{"compound": "β-As2Te3", "space_group": "R-3m", "system": "Br substituting for Te (6-fold site), 1 in 21", "method": "rVV10", "theoretical gap between the highest occupied and lowest unoccupied levels [eV]": 0.000}
{"compound": "Sc₆AlN₇", "space_group": "I4/mmm, No. 139", "system": "substitutional Zr on the Sc site (Zr_Sc) (site 1 of 3), 8.33% Zr doping", "method": "hybrid DFT (HSE06)", "theoretical gap between the highest occupied and lowest unoccupied levels [eV]": 0.000}
{"compound": "K₂P₃", "space_group": "Fmmm, No. 69", "system": "substitutional As on the P site (As_P) (8-fold site), 8.33% As doping", "method": "sX-LDA", "theoretical gap between the highest occupied and lowest unoccupied levels [eV]": 0.811}
{"compound": "ilmenite-type ZnSnO₃", "space_group": "R3̄, No. 148", "system": "substitutional Au on the Zn site (Au_Zn), 1-in-8 replacement", "method": "hybrid DFT (HSE06)", "theoretical gap between the highest occupied and lowest unoccupied levels [eV]": 1.773, "total spin moment ms of the cell [μB]": 1, "largest on-site spin moment [μB]": 0.577}
{"compound": "Sn3Ge3Si", "space_group": "Cm", "method": "hybrid DFT (HSE06)", "theoretical gap between the highest occupied and lowest unoccupied levels [eV]": 0.055}
{"compound": "CsVS₂O₈", "space_group": "P3̄, No. 147", "system": "neutral interstitial Li (Liᵢ), cell size N_atoms = 36", "method": "hybrid DFT (HSE06)", "theoretical gap between the highest occupied and lowest unoccupied levels [eV]": 0.130, "total spin moment ms of the cell [μB]": 7, "largest on-site spin moment [μB]": 1.928}
{"compound": "InGa₂As₃", "space_group": "P4̄m2, No. 115", "system": "neutral interstitial Ga (Gaᵢ), cell size N_atoms = 24", "method": "MS-B86bl", "theoretical gap between the highest occupied and lowest unoccupied levels [eV]": 0.000}
{"compound": "RbGaBiH", "space_group": "P3m1, No. 156", "system": "substitutional Te on the Bi site (Te_Bi), 11.1% Te doping", "method": "DFT (r2SCAN)", "theoretical gap between the highest occupied and lowest unoccupied levels [eV]": 0.000}
{"compound": "Li₂O", "space_group": "Fm3̄m, No. 225", "system": "substitutional Ni on the Li site (Ni_Li), 1-in-32 replacement", "method": "sX-LDA", "theoretical gap between the highest occupied and lowest unoccupied levels [eV]": 2.516, "total spin moment ms of the cell [μB]": 1, "largest on-site spin moment [μB]": 1.032}
{"compound": "molybdite (MoO₃)", "system": "substitutional Fe on the Mo site (Fe_Mo), 25% Fe doping", "method": "HISS", "theoretical gap between the highest occupied and lowest unoccupied levels [eV]": 1.371, "total spin moment ms of the cell [μB]": 2, "largest on-site spin moment [μB]": 1.941}
{"compound": "cubic BaSi₂", "system": "substitutional Co on the Si site (Co_Si), 1-in-32 replacement", "method": "r²SCAN+rVV10", "theoretical gap between the highest occupied and lowest unoccupied levels [eV]": 0.000}
{"compound": "Pb4S2SeTe", "space_group": "C2", "system": "neutral S vacancy (4-fold site), 32-atom cell", "method": "DFT-PBEsol", "theoretical gap between the highest occupied and lowest unoccupied levels [eV]": 0.000}